Computed values

Calculations on the (100) facet of tetragonal Mg4RhCu (space group I422) (6.3 Å film) with r2SCAN yield a calculated electronic band gap of 0.0 eV.